Computed values

formula  space group  system  functional  remark  result
Sr$_2$SbBr  -  (001) slab, approximately 10 Å thick, {100} in cubic notation, with phosphorus replacing the outermost antimony  GGA-PBEsol  -  electron affinity χ 2.42 eV
Ru$_3$PtCu$_2$Al$_2$  No. 69  -  MACE-MPA-0 (machine-learned potential)  -  isotropic shear modulus μ (Hill approximation) 96.41 GPa; E$_{Hill}$ 251.1 GPa; maximum phonon frequency at Γ (simulation cell) 321.4 cm^-1; ν (Hill average) 0.302; longitudinal wave velocity of the polycrystalline aggregate 5.672 km s⁻¹; shear sound speed (polycrystalline) 3.020 km s⁻¹
(010) Sc$_6$PtCu$_5$ surface  No. 65  20.5 Å thick film  HSE  doubtful: it includes the strain energy of another functional's geometry  surface energy γ 1.41 J m⁻²
MgSc2InN  P4/mmm  C substituting for N, 1 in 8  HSE  -  DOS within ~0.4 eV of E$_F$ 0.169 states/eV per atom
LaPtAlSi2  I4mm  neutral Al-on-La antisite, 45-atom cell, from the pure elements  GGA-PBEsol  -  formation energy E$_f$ 4.27 eV
MnCo3Ga2  Cmmm  neutral Co vacancy (14-fold site), 24-atom cell  r²SCAN+rVV10  -  DOS within ~0.4 eV of E$_F$ 0.597 states/eV per atom; spin polarization near the Fermi level -8.55 %; total spin moment m$_s$ of the cell 23.11 μB; largest local spin magnetic moment μ$_{spin}$ 3.527 μB
Ca2NiCuSn4  Amm2  (010) surface, 4.4 Å film  r²SCAN+rVV10  -  DOS within ~0.2 eV of E$_F$ 0.512 states/eV per atom
(10$\bar{1}$1) Ta$_5$Nb$_2$Ni$_6$ surface  No. 166  8.3 Å thick film  HSE  -  WF 4.28 eV
BaSr$_2$Au$_3$O$_6$  No. 12  -  WC  -  E$_{form}$ -1.47 eV/atom
Sr4RuFe3O12  P4/mmm  neutral Fe vacancy (site 1 of 3), 40-atom cell  HSE  -  largest local spin magnetic moment μ$_{spin}$ 3.324 μB
(11$\bar{2}$0) Y$_2$CuAl$_3$ surface  No. 156  6.6 Å thick film  r²SCAN+D3(BJ)-ATM  -  WF 3.90 eV
CaZn$_2$Sb$_2$  No. 38  Si$_{Sb}$ defect (8-fold site), 1 of 12 replaced  r²SCAN+SOC  doubtful: it includes the strain energy of another functional's geometry  substitutional energy 1.02 eV
RbK2Bi  P-6m2  (11-20) surface, 15.4 Å film  r²SCAN  -  ionisation energy 2.69 eV
(11$\bar{2}$0) Hg$_3$Zn$_2$Te$_5$ surface  No. 160  9.0 Å thick film  HISS  -  calculated E$_g$ (direct) 1.929 eV
CrPt$_2$Al  No. 123  V$_{Pt}^{0}$ defect, periodic cell with 32 atoms  PBEsol+DMFT  -  long-time d-shell moment in the paramagnet (maximum over sites) 4.084 μB; largest instantaneous d-electron local moment 4.208 μB
RhCo2Ni3Al6  P4/mmm  neutral Co vacancy, 48-atom cell, from the pure elements  PET-OMat-S (machine-learned potential)  -  formation energy E$_f$ 1.17 eV
ZrI$_2$  -  V$_{I}^{0}$ defect (site 2 of 2) in a sheet, periodic cell with 36 atoms  HSE  doubtful  calculated max. energy gap near E$_F$ 0.568 eV; calculated occupied-unoccupied gap 0.568 eV
(100) Ta$_2$NbGe$_2$ surface  No. 127  10.2 Å thick film  vdW-DF2  -  WF 4.73 eV
WMo$_2$S$_6$  No. 8  freestanding sheet, layer count 4  mBEEF  doubtful  ionisation energy 5.78 eV
(100) SrAg$_2$GaSi surface  No. 107  4.4 Å thick film  GGA-PBEsol  -  average nearest-neighbour interatomic distance 2.599 Å; vertical distance between the film's topmost and bottommost nuclei 2.955 Å; min. internuclear distance 2.443 Å
thortveitite-type In$_2$Si$_2$O$_7$  -  Mo$_{In}$ defect, 1 of 6 replaced  r²SCAN+rVV10  -  substitutional energy 0.95 eV
(11$\bar{2}$0) FeCoNi$_3$ surface  No. 160  7.4 Å thick film  DFT-LDA  -  net magnetization 1.26 μB per atom
La$_3$Mn$_2$N$_5$  No. 71  -  GGA-PBEsol  not the ground state  DOS within ~0.2 eV of E$_F$ 0.534 states/eV per atom; spin polarization near the Fermi level 41.10 %; largest local spin magnetic moment μ$_{spin}$ 1.699 μB
SrCuGe  P63/mmc  neutral Ge vacancy, 24-atom cell  r²SCAN  -  average outward breathing displacement of the defect's nearest neighbours 0.231 Å; maximum atomic displacement in the host lattice 0.231 Å
Sn$_3$PtS$_8$  No. 166  freestanding sheet, layer count 2  DFT-LDA  -  calculated band gap 1.45 eV
CaPt$_3$B  No. 6  V$_{Ca}^{0}$ defect, periodic cell with 30 atoms  HSE  -  DOS within ~0.4 eV of E$_F$ 0.287 states/eV per atom
TiS3  -  neutral Ti-on-S antisite (3-fold site) in a sheet, 32-atom cell  HSE  doubtful  ionisation energy 5.20 eV
Zr2TiSe3Te3  Cm  -  rVV10  -  mean atomic volume 27.9 Å^3/atom
(001) Nb$_3$Al$_2$C surface  No. 213  7.1 Å thick film  GGA-PBEsol  -  surface energy γ 2.85 J m⁻²
(110) Ti$_4$MoIr$_5$ surface  No. 123  8.1 Å thick film  MS0  -  WF 4.43 eV
ScPd$_{14}$Ag  No. 123  V$_{Pd}^{0}$ defect (site 5 of 5), periodic cell with 32 atoms  r²SCAN+D3(BJ)  -  DOS within ~0.4 eV of E$_F$ 1.106 states/eV per atom
Sc$_4$Ir$_3$Ag  No. 123  V$_{Ag}^{0}$ defect, periodic cell with 32 atoms  DFT-LDA  doubtful  DOS within ~0.4 eV of E$_F$ 0.536 states/eV per atom